First-principles data

[DFT (PBEsol)] yttrium sesquiselenide [Fddd, no. 70]: calculated band gap = 1.14 eV